| crystal | symmetry | case | theory | shortest Ge–Te bond length at peak stress among bonds present in the unstrained crystal [Å] | longest Ge-Te distance at maximum stress among pairs that are neighbours in the undeformed lattice [Å] |
|---|---|---|---|---|---|
| GeTe | R3m | polar rhombohedral structure, in tension along [10-11], other stresses relaxed | r²SCAN | 2.77 | 3.71 |